Simulation summary

r2SCAN run on Cu8Si [I4/mmm] finished: product of λ and the phonons' mean square energy in r2SCAN, with any correction for spin-orbit coupling = 113 meV², logarithmic mean energy of the phonons that couple in r2SCAN, with any correction for spin-orbit coupling = 17.6 meV
Eliashberg theory (on r2SCAN's linear response, with PBEsol's spin-orbit correction) run on Pd₃Te₄ [C2/m] finished: product of λ and the phonons' mean square energy in r2SCAN, with any correction for spin-orbit coupling = 64 meV², logarithmic mean energy of the phonons that couple in r2SCAN, with any correction for spin-orbit coupling = 9.6 meV
Eliashberg theory (on r2SCAN's linear response, with PBEsol's spin-orbit correction) run on HgS₂Sc₄ [Cmcm] finished: product of λ and the phonons' mean square energy in r2SCAN, with any correction for spin-orbit coupling = 189 meV², logarithmic mean energy of the phonons that couple in r2SCAN, with any correction for spin-orbit coupling = 15.6 meV
Eliashberg theory (on r2SCAN's linear response, with PBEsol's spin-orbit correction) run on BaMg₄Sn₂ [P4₂/mnm] finished: product of λ and the phonons' mean square energy in r2SCAN, with any correction for spin-orbit coupling = 143 meV², logarithmic mean energy of the phonons that couple in r2SCAN, with any correction for spin-orbit coupling = 12.1 meV
r2SCAN run on GaSi₃Sr₄ [Pmm2] finished: product of λ and the phonons' mean square energy in r2SCAN, with any correction for spin-orbit coupling = 72 meV², logarithmic mean energy of the phonons that couple in r2SCAN, with any correction for spin-orbit coupling = 15.1 meV
r2SCAN run on GeSc₃Se₂ [Immm] finished: product of λ and the phonons' mean square energy in r2SCAN, with any correction for spin-orbit coupling = 126 meV², logarithmic mean energy of the phonons that couple in r2SCAN, with any correction for spin-orbit coupling = 21.8 meV
r2SCAN run on Al₄Ni₂Sc₃ [P-6] finished: product of λ and the phonons' mean square energy in r2SCAN, with any correction for spin-orbit coupling = 124 meV², logarithmic mean energy of the phonons that couple in r2SCAN, with any correction for spin-orbit coupling = 13.4 meV
r2SCAN run on Al₂OTi₃ [P4₁32] finished: product of λ and the phonons' mean square energy in r2SCAN, with any correction for spin-orbit coupling = 376 meV², logarithmic mean energy of the phonons that couple = 30.7 meV